First-principles data

[r2SCAN+rVV10] short-circuited RhAl(001)/Al₀.₆₇Sc₀.₃₃N(0001)/RhAl(001) capacitor with a wurtzite film and Al-terminated electrodes, 8 cation planes thick, ordered alloy with zigzag chains of the rarer cation, CsCl-type RhAl strained to fit the film, abrupt single-domain model, at the interface that the polarization points toward (remark: not checked against measurements; the electrode is strained by up to 5.3%): area-normalized count of contacts between Al in the film and Al in the electrode = 4.8 per nm², minimum Al–Al contact distance across the film/electrode interface = 2.74 Å, mean interatomic distance for film–electrode Al···Al contacts = 2.78 Å, surface density of contacts between the film's Sc and the electrode's Al = 4.8 per nm², minimum d(Sc–Al) across the interface (film Sc, electrode Al) = 2.98 Å, average Sc(film)–Al(electrode) bond length = 3.08 Å
[r2SCAN+rVV10] short-circuited IrAl(001)/Al₀.₆₇Sc₀.₃₃N(0001)/IrAl(001) capacitor with a wurtzite film and Al-terminated electrodes, 8 cation planes thick, ordered alloy with zigzag chains of the rarer cation, CsCl-type IrAl strained to fit the film, abrupt single-domain model, at the interface that the polarization points away from (remark: not checked against measurements; the electrode is strained by up to 5.7%): area-normalized count of contacts between Al in the film and Al in the electrode = 4.8 per nm², minimum Al–Al contact distance across the film/electrode interface = 2.82 Å, mean interatomic distance for film–electrode Al···Al contacts = 2.84 Å
[r2SCAN+rVV10] short-circuited RhAl(110)/wurtzite AlN(0001)/RhAl(110) capacitor, 8 cation planes thick, CsCl-type RhAl strained to fit the film, abrupt single-domain model, at the interface that the polarization points away from (remark: not checked against measurements; the electrode is strained by up to 6.4%): area-normalized count of contacts between Al in the film and Al in the electrode = 4.8 per nm², minimum Al–Al contact distance across the film/electrode interface = 2.72 Å, mean interatomic distance for film–electrode Al···Al contacts = 2.78 Å, surface density of contacts between the film's Al and the electrode's Rh = 8.4 per nm², minimum d(Al–Rh) across the interface (film Al, electrode Rh) = 2.75 Å, average Al(film)–Rh(electrode) bond length = 2.98 Å
[r2SCAN+rVV10] parallel-plate capacitor of wurtzite-type Al₀.₆₇Sc₀.₃₃N(0001) with both Al(111) plates grounded, 8 cation planes thick, ordered alloy with zigzag chains of the rarer cation, fcc Al strained to fit the film, abrupt single-domain model, with 1/3 O added for each outermost cation at its top interface, polarized away from the top interface, at the interface that the polarization points toward (remark: not checked against measurements; an electrode reconstructed): area-normalized count of contacts between Al in the film and Al in the electrode = 3.6 per nm², minimum Al–Al contact distance across the film/electrode interface = 2.80 Å, mean interatomic distance for film–electrode Al···Al contacts = 2.80 Å, surface density of contacts between the film's Sc and the electrode's Al = 10.9 per nm², minimum d(Sc–Al) across the interface (film Sc, electrode Al) = 3.15 Å, average Sc(film)–Al(electrode) bond length = 3.15 Å